{"compound": "α-cristobalite SiO2(101) with 4.9 single silanols per nm²", "system": "band of the torsion of OH bonded to Si (mixed with the C-O stretch of O bonded to Al and C; the lower in wavenumber of 2 such; one mode per cell) at the reacting site after the step O-SiMe3* + AlMe2(OiPr) → O-AlMe(OiPr)* + SiMe4 (earlier: SiMe3(NMe2) binds at O-H and loses NMe2 as HNMe2), 1.6 nm² cell", "method": "DFT (PBEsol)", "remark": "not checked against measurements; the product may have lower forms", "IR intensity per cell from the dynamic dipole normal to the surface [km/mol]": 1.6}
{"compound": "Pca2₁ Hf0.5Zr0.5O2 with 3.12% Zn on cation sites, compensated by vacancies on 1.56% of O sites", "system": "(001) film at -2% biaxial strain, one quasi-random Zr16Hf15ZnO63 cell, uniform polarization reversal with the polar and spacer layers swapping roles", "method": "DFT (PBEsol)", "remark": "not checked against measurements", "ferroelectric switching barrier [meV per formula unit]": 59.9, "relative energy of the reversed state (initial state = 0, dopants not redistributed) [meV per formula unit]": 24.3, "P_s = ΔP/2 along the c axis [μC cm⁻²]": 56.8}